Calculated properties

Formula; Symmetry; System; Theory; Remark; Result
tetragonal CdTeMoO₆; P4̄2₁m; 2D sheet, thickness of 2 layers; HSE06@PBE; -; electron affinity 4.45 eV
tetragonal ordered In₀.₅Ga₀.₅Bi; P4₂/nmc; (001) slab, thickness t = 19.7 Å; SevenNet-l3i5 (machine-learned potential); -; surface energy 0.12 J/m²
tetragonal ordered Hf₀.₅Zr₀.₅O₂; I4₁/a; (110) slab, thickness t = 5.4 Å; HSE06@PBE; -; calculated band gap 4.76 eV
trigonal AlGaAsSb; P3m1; (112̄0) slab, thickness t = 4.2 Å; HSEsol; -; ionization potential 5.85 eV
Cu3VSe4; P-43m; As substituting for Se, 6.25% As; r2SCAN; -; "lattice constant a 5.586 Å; mean distance from the doped site to its 4 nearest neighbours 2.365 Å; change in volume per atom 0.025 %"
TaWS3Te; P3m1; neutral Te-on-W antisite, 24-atom cell; rev-vdW-DF2; -; density of states within about 0.4 eV of the Fermi level 0.512 states/eV per atom
tetragonal WSi₂; -; (001) slab, thickness t = 15.6 Å; PBE; doubtful: it includes the strain energy of another functional's geometry; surface energy 2.52 J/m²
orthorhombic ordered Hf₀.₅Ti₀.₅Si₂; Amm2; neutral titanium monovacancy, calculated in a cell of 30 atoms; PBE; -; density of states within about 0.4 eV of the Fermi level 0.244 states/eV per atom
rhombohedral ordered PdSi₀.₂₅Ge₀.₇₅; R3; -; PBE; -; energy of mixing from PdSi and PdGe in the P213 structure 4.718 meV/atom
antifluorite K2Se; Fm-3m; (111) surface, 17.2 Å film; r2SCAN; -; electron affinity 0.85 eV
rhombohedral BiSr₆Na₂SbO₁₂; R3̄; -; PBE+D4; doubtful; hole mass (harmonic mean over directions) 2.453 m_e
orthorhombic CaI₂; Pnnm; neutral hydrogen interstitial defect, in the calcium-rich limit, using a cell of 24 atoms; r2SCAN+rVV10; doubtful: it includes the strain energy of another functional's geometry; defect formation energy 2.13 eV
rhombohedral ordered AlAs₀.₅Sb₀.₅; R3m; (112̄0) slab, thickness t = 6.3 Å; optB88-vdW; doubtful: it includes the strain energy of another functional's geometry; surface energy 0.76 J/m²
SnGeSi; C2/m; (100) surface, 18.7 Å film, hydrogen-capped; PBEsol; -; electron affinity 4.08 eV
Bi2O2S; I4/mmm; neutral S-on-Bi antisite, 25-atom cell, from the pure elements; MACE-MPA-0+D3(BJ) (machine-learned potential); -; defect formation energy 2.28 eV
tetragonal ZrBaO₃; I4/mcm; neutral hydrogen interstitial defect, calculated in a cell of 30 atoms; PBE; -; largest shift of a host atom 0.329 Å